Calculated properties

* phi-AgIn2 (I4/mcm), +0.75% uniaxial deformation along [001]: PBEsol (remark: doubtful: the k-mesh, or the interpolation on it, may be too coarse) energy difference ΔE with respect to the unstrained lattice 0.004 meV atom⁻¹, uniaxial stress (tension positive) 0.496 GPa
* beta-PbO2 (P42/mnm), biaxial ε_∥ = -0.5%, (110) plane: LDA energy difference ΔE with respect to the unstrained lattice 1.049 meV atom⁻¹, mean in-plane stress (negative in compression) -2.027 GPa
* epsilon-Ag3Sn (Pmmn), -1% biaxial strain in the (100) plane: PET-OMat-S (machine-learned potential) energy difference ΔE with respect to the unstrained lattice 0.866 meV atom⁻¹, mean in-plane stress (negative in compression) -0.628 GPa
* Pb4Bi4Se5Te5 (Pm), biaxial ε_∥ = +1.6%, (001) plane: GFN1-xTB (tight binding) energy difference ΔE with respect to the unstrained lattice 2.889 meV atom⁻¹, mean in-plane stress (negative in compression) 1.021 GPa
* InGa3Sb2As2 (P3m1), +1.2% uniaxial deformation along [1-100]: PET-MAD-S 1.6 (machine-learned potential) energy difference ΔE with respect to the unstrained lattice 0.952 meV atom⁻¹, uniaxial stress (tension positive) 0.917 GPa
* wolframite-type GaTaO4 (P2/c), -2% biaxial strain in the (010) plane: r2SCAN energy difference ΔE with respect to the unstrained lattice 10.41 meV atom⁻¹, mean in-plane stress (negative in compression) -7.921 GPa
* ZrMo3S8 (Imm2), -1% biaxial strain in the (010) plane: rev-vdW-DF2 energy difference ΔE with respect to the unstrained lattice 2.975 meV atom⁻¹, mean in-plane stress (negative in compression) -2.444 GPa
* hematite (Fe2O3), sheared by +1.12% between the [11-20] and [0001] axes: rigid-ion Morse (force field) energy difference ΔE with respect to the unstrained lattice 0.451 meV atom⁻¹, shearing stress (τ) 1.356 GPa
* La2CuO4 (Cmce), +3% uniaxial strain along [010], other dimensions held: PET-MAD-S 1.6 (machine-learned potential) energy difference ΔE with respect to the unstrained lattice 8.325 meV atom⁻¹, uniaxial stress (tension positive) 6.338 GPa
* YFeCd5 (P4/mmm), -1.6% biaxial strain in the (110) plane: MACE-MPA-0 (machine-learned potential) (remark: not the ground state) energy difference ΔE with respect to the unstrained lattice 2.956 meV atom⁻¹, mean in-plane stress (negative in compression) -1.289 GPa
* Ba2CoAuN (P4/mmm), +1% (001) biaxial strain, out-of-plane dimension fixed: r2SCAN (remark: doubtful) energy difference ΔE with respect to the unstrained lattice 1.774 meV atom⁻¹
* t-ZrO2, sheared by +2.25% between the [100] and [001] axes: r2SCAN energy difference ΔE with respect to the unstrained lattice 0.535 meV atom⁻¹, shearing stress (τ) 0.666 GPa
* Ni2In3 (P-3m1), +2.4% uniaxial strain along [0001], other dimensions held: r2SCAN (remark: doubtful) energy difference ΔE with respect to the unstrained lattice 6.056 meV atom⁻¹
* Cu4In4Se7S (Imm2), -1.2% uniaxial deformation along [010]: SG4 energy difference ΔE with respect to the unstrained lattice 0.698 meV atom⁻¹, uniaxial stress (tension positive) -0.771 GPa
* tetragonal SrSnO3, biaxial ε_∥ = +3%, (001) plane: N12 energy difference ΔE with respect to the unstrained lattice 18.27 meV atom⁻¹, mean in-plane stress (negative in compression) 7.495 GPa
* Ag2TeCl6 (R-3), biaxial ε_∥ = -0.5%, (11-20) plane: PET-OMAD-S+D3(BJ) (machine-learned potential) energy difference ΔE with respect to the unstrained lattice 0.103 meV atom⁻¹, mean in-plane stress (negative in compression) -0.152 GPa